Simulation summary

* GaAl5N6 [Cm]: DFT-PBE length of lattice vector a 16.33 Å, unit cell dimension b 3.143 Å, c-axis lattice parameter 5.060 Å
* HgZnSiS4 [I-4]: DFT-PBE length of lattice vector a 5.768 Å, c-axis lattice parameter 9.839 Å
* TiNbGe2Si2 [C2]: DFT-PBEsol length of lattice vector a 4.882 Å, unit cell dimension b 8.416 Å, c-axis lattice parameter 4.982 Å, density 6.359 g cm⁻³, mean NN distance 2.578 Å, lattice parameter β (conventional cell) 119.2 deg
* Si2CGe [P3m1], B_C (site 2 of 2), dopant: B, 25%: DFT-PBE length of lattice vector a 3.474 Å, c-axis lattice parameter 12.00 Å, avg. dopant–NN distance (4 neighbors) 2.047 Å, relative change in volume per atom 1.073 %
* rock-salt scandium monocarbide: DFT-PBEsol length of lattice vector a 4.638 Å, density 3.792 g cm⁻³, mean NN distance 2.319 Å, average nearest-neighbor distance around C (CN = 6) 2.319 Å; vs measured: density 3.59 g/cm³
* Tl2SiF6 (thallium(I) hexafluorosilicate) [Fm-3m], Hg_Tl, 1/8 substitution: DFT-PBEsol length of lattice vector a 8.357 Å, avg. dopant–NN distance (12 neighbors) 2.946 Å, relative change in volume per atom -1.437 %
* ZrTiNO [R3m], Nb substituting for Ti, 25% Nb: DFT-r2SCAN length of lattice vector a 3.163 Å, c-axis lattice parameter 15.44 Å, avg. dopant–NN distance (6 neighbors) 2.242 Å, relative change in volume per atom 1.791 %
* In5Al3P8 [R3m]: DFT-PBEsol length of lattice vector a 4.046 Å, c-axis lattice parameter 79.40 Å